Computed values

crystal  space group  system  theory  remark  result  expt.
orthorhombic AlCoTi  Cmcm, orthorhombic  neutral vacancy on the Ti sublattice (V<sub>Ti</sub>), 36-atom cell  r2SCAN meta-GGA  -  electronic DOS in a window of about ±0.4 eV centered on the Fermi energy 0.750 states/eV per atom  -
Sr2Ag2Ga  C2/c  (010) surface, 12.1 Å film  optB88-vdW  doubtful: it includes the strain energy of another functional's geometry  γ<sub>surf</sub> 0.96 J m⁻²  -
monoclinic Bi<sub>4</sub>AuPd  P2<sub>1</sub>/c, monoclinic  -  r2SCAN meta-GGA  -  calculated bandgap energy 0.00 eV  -
Ba3Mg4La  P4/mmm  (110) surface, 14.6 Å film  optB88-vdW  doubtful: it includes the strain energy of another functional's geometry  γ<sub>surf</sub> 0.72 J m⁻²  -
tetragonal NiTiBaAs<sub>2</sub>  I-4m2, tetragonal  neutral antisite Ni on the Ti sublattice (Ni<sub>Ti</sub>), 25-atom cell, from the pure elements  MS1  doubtful: it includes the strain energy of another functional's geometry  formation energy 1.85 eV  -
Y3Rh2Sn  -  (101) film, about 10 Å thick (on the ordered crystal's own axes)  HSE06 hybrid DFT  -  calculated bandgap energy 0.00 eV  -
cubic RuNaRb<sub>2</sub>F<sub>6</sub>  Fm-3m, cubic  -  r2SCAN+D3(BJ)  -  cell volume per atom 15.1 Å^3/atom  -
rhombohedral ordered GaP<sub>0.25</sub>Sb<sub>0.75</sub>  R3m, rhombohedral  Sn incorporated on the Ga sublattice (Sn<sub>Ga</sub>) (site 1 of 4), 1 in 16  r2SCAN+D3(BJ)-ATM  -  electronic DOS in a window of about ±0.4 eV centered on the Fermi energy 0.143 states/eV per atom  -
Co3Si  Cmcm  (001) surface, 7.3 Å film  HSE06 hybrid DFT  doubtful: it includes the strain energy of another functional's geometry  γ<sub>surf</sub> 1.24 J m⁻²  -
Ca2AlBiO6  P21/c  -  r2SCAN+D3(BJ)-ATM  -  reciprocal of the direction-averaged inverse hole effective mass 2.941 m_0  -
monoclinic HgAg<sub>2</sub>Se<sub>2</sub>  C2/m, monoclinic  neutral F at an interstitial site (F<sub>i</sub>), 35-atom cell, from the pure elements  optPBE-vdW  doubtful: it includes the strain energy of another functional's geometry  formation energy -1.76 eV  -
hexagonal Ga<sub>2</sub>RhSr<sub>6</sub>  P-62m, hexagonal  (10-10) facet, 22.9 Å film  DFT (PBEsol)  -  γ<sub>surf</sub> 0.54 J m⁻²  -
RbAg2AuSe2  C2/m  -  HSE06 hybrid DFT  -  calculated bandgap energy 2.51 eV  -
rhombohedral SrGeF  R-3m, rhombohedral  (11-20) facet, 8.1 Å film  r2SCAN meta-GGA  -  EA 2.81 eV  -
Th<sub>2</sub>Ge  -  thin (101)-oriented layer, about 12 Å thick, with Ga for the outermost Ge  HSE06 hybrid DFT  -  electronic DOS in a window of about ±0.2 eV centered on the Fermi energy 0.753 states/eV per atom  -
TaW2N3  P3m1  neutral W vacancy (site 1 of 4), 48-atom cell, from the pure elements  HSE06 hybrid DFT  doubtful: it includes the strain energy of another functional's geometry  formation energy -0.34 eV  -
tetragonal NbHfTiC<sub>3</sub>  I4mm, tetragonal  -  rev-vdW-DF2  -  electronic DOS in a window of about ±0.2 eV centered on the Fermi energy 0.265 states/eV per atom  -
HfSn2S2Te3Se  P1  -  rVV10  -  electronic DOS in a window of about ±0.4 eV centered on the Fermi energy 0.398 states/eV per atom; arithmetic mean of the Voigt and Reuss shear moduli 10.10 GPa; modulus of elasticity (Hill average) 26.97 GPa; frequency of the highest optical mode at Γ in the computed cell 281.9 1/cm; ν<sub>VRH</sub> 0.336  -
tetragonal AuAgCs<sub>2</sub>Cl<sub>6</sub>  I4/mmm, tetragonal  (100) facet, 10.8 Å film  HISS+SOC  -  EA 4.73 eV  -
tetragonal In<sub>4</sub>MgCa<sub>3</sub>  P4/mmm, tetragonal  (110) facet, 7.9 Å film  HSEsol  -  calculated bandgap energy 0.00 eV  -
Pd7In  I4/mmm  -  vdW-DF-cx  -  electronic DOS in a window of about ±0.2 eV centered on the Fermi energy 1.265 states/eV per atom  -
Na2Cu2CrTe4  C2/m  (010) surface, 7.9 Å film  HSE06 hybrid DFT  -  magnetic moment per atom 0.33 μB/atom  -
C40 CrSi2  P6222  Sn substituting for Si, 1 in 18  r2SCAN+rVV10  -  calculated largest energy gap near the Fermi level 0.476 eV; calculated energy gap between occupied and unoccupied states 0.476 eV  undoped CrSi2 (P6222): band gap = 0.3 eV (300 K)
Zr2MoGe2  P4/mbm  (100) surface, 6.8 Å film  DFT (PBEsol)  -  electronic DOS in a window of about ±0.2 eV centered on the Fermi energy 0.983 states/eV per atom  -